Calculated properties

Q: What does r²SCAN+SOC give for a neutral N vacancy defect (Vac_N) (next to 3 Hf and 3 Nb) in HfNbN2 (P-6m2) (48-atom cell)?
A: The electronic DOS in a window of about ±0.4 eV centered on the Fermi energy is 0.299 states/eV per atom.

Q: What does r²SCAN give for CoAuSn4 (R-3m)?
A: The electronic DOS in a window of about ±0.2 eV centered on the Fermi energy is 0.397 states/eV per atom.

Q: What does BLYP+U give for neutral Fe on the Pd site (Fe_Pd) in PdFeCl4 (I-4) (24-atom cell)?
A: The net magnetic moment of the simulation cell (spin only) is 20 μB and the maximum local spin moment is 3.689 μB.

Q: What does r²SCAN give for NiSi2P3 (Imm2)?
A: The average volume per atom is 17.1 Å^3/atom.

Q: What does r²SCAN give for Sc2AlN3 (C2/m)?
A: The bulk modulus B is 225 GPa.

Q: What does r²SCAN give for KMgSbBr5Cl (P1) (remark: doubtful)?
A: The electron effective mass is 1.10 m_0.

Task: estimate the HSEsol result for a sheet of CaZnAsCl.
Answer: calculated largest E_g near the Fermi energy 1.718 eV and calculated HOMO-LUMO gap 1.718 eV

Q: What does rMS-RPBEl give for CdO (Fm-3m)?
A: The electronic DOS in a window of about ±0.4 eV centered on the Fermi energy is 0.296 states/eV per atom.

Task: estimate the HSE result for a neutral Ca vacancy defect (Vac_Ca) in CaCu2SiS4 (I-42m) (32-atom cell).
Answer: calculated largest E_g near the Fermi energy 2.686 eV, calculated HOMO-LUMO gap 0.000 eV, net magnetic moment of the simulation cell (spin only) 1.994 μB and maximum local spin moment 0.112 μB

Task: estimate the r²SCAN result for Ba2TiSnO6 (Amm2).
Answer: unit-cell edge length a 8.069 Å, unit cell dimension b 5.797 Å and unit-cell edge length c 5.824 Å

Q: What does MS-B86bl give for Pt at the Ti position (Pt_Ti) (site 1 of 2) in BaTiO3 (C222_1) (1 in 6) (remark: doubtful: it includes the strain energy of another functional's geometry)?
A: The substitution energy is 8.08 eV.

Task: estimate the r²SCAN-L result for HfTa3Ge2 (Fmm2).
Answer: calculated band gap 0.00 eV

Q: What does HSE give for a (010)-oriented surface of BiNbO4 (C2/c) (16.8 Å film)?
A: The ionization energy is 8.18 eV.

Q: What does MACE-MPA-0 (machine-learned potential) give for a (100)-oriented surface of Nb8Ir (I4/mmm) (4.8 Å film)?
A: The surface energy per unit area is 2.40 J/m^2.

Task: estimate the GGA-PBEsol result for a neutral O vacancy defect (Vac_O) (site 1 of 3) in La2Ti2O7 (C2/m) (33-atom cell, from the pure elements).
Answer: E_f 5.98 eV

Task: estimate the HSE result for vanadium at the Sn position in Sr2SnO4 (P4_2/ncm) (1 in 4).
Answer: substitution energy -2.99 eV

Q: What does r²SCAN+SOC give for Bi at the Te position (Bi_Te) in AgCu2SbTe4 (I-42m) (1 in 20) (remark: doubtful: it includes the strain energy of another functional's geometry)?
A: The substitution energy is 0.77 eV.

Q: What does PET-OMAD-S+D3(BJ) (machine-learned potential) give for an atomically thin sheet of TiSn4S8Se2 (C2/m) (1 layer)?
A: The formation enthalpy is -0.55 eV/atom.

Task: estimate the LDA result for neutral interstitial Se (Se_i) in MgCdZn2Se4 (Pmm2) (32-atom cell, from the pure elements) (remark: doubtful: it includes the strain energy of another functional's geometry).
Answer: E_f 1.18 eV

Task: estimate the PBEsol+D3(BJ) result for a neutral Te vacancy (6-fold site) in a sheet of Bi2Sb2S3Te3 (20-atom cell, from the pure elements).
Answer: E_f 1.35 eV

Q: What does GGA-PBEsol give for substitutional Sc (Sc_Cr) (12-fold site) in Cr (Pm-3n) (1 in 32)?
A: The substitution energy is 2.29 eV.

Q: What does r²SCAN+rVV10 give for F at the O position (F_O) in MoOCl4 (I4) (1 in 4)?
A: The substitution energy is -0.40 eV.

Task: estimate the r²SCAN result for a neutral Cu vacancy defect (Vac_Cu) (site 1 of 4) in Pt2AuCu9 (P4/mmm) (48-atom cell).
Answer: electronic DOS in a window of about ±0.4 eV centered on the Fermi energy 0.329 states/eV per atom

Task: estimate the r²SCAN result for neutral Sn on the Te site (Sn_Te) (site 3 of 3) in Sn4GeTe5 (C2/m) (30-atom cell).
Answer: calculated largest E_g near the Fermi energy 0.237 eV and calculated HOMO-LUMO gap 0.000 eV

Task: estimate the r²SCAN+rVV10 result for an atomically thin sheet of TlCrO2Cl2 (Pmm2) (1 layer) (remark: doubtful).
Answer: electron affinity χ 5.65 eV

Task: estimate the AM05 result for a neutral Zr vacancy defect (Vac_Zr) (9-fold site) in ZrRuSi (Cc) (36-atom cell, from the pure elements) (remark: doubtful: it includes the strain energy of another functional's geometry).
Answer: E_f 4.38 eV

Q: What does GGA-PBEsol give for IrNiAg5 (Cm)?
A: The electronic DOS in a window of about ±0.4 eV centered on the Fermi energy is 0.800 states/eV per atom.

Task: estimate the GGA-PBEsol result for a (010)-oriented surface of Bi3SbTe2 (C2/c) (20.9 Å film).
Answer: electronic DOS in a window of about ±0.2 eV centered on the Fermi energy 0.539 states/eV per atom

Q: What does r²SCAN give for a (110)-oriented surface of Zr2RuPd (P4/mmm) (6.8 Å film)?
A: The work function φ is 3.98 eV.

Q: What does GGA-PBEsol give for Ba6Au3Sb2As (Immm) (remark: doubtful)?
A: The ε_s is 33.5.

Q: What does HSE give for a neutral Ag vacancy defect (Vac_Ag) in La2NiAg (P2_1/m) (32-atom cell, from the pure elements) (remark: doubtful: it includes the strain energy of another functional's geometry)?
A: The E_f is 0.75 eV.

Q: What does r²SCAN give for Rb2FeSe2O6 (R-3m)?
A: The maximum local spin moment is 3.599 μB.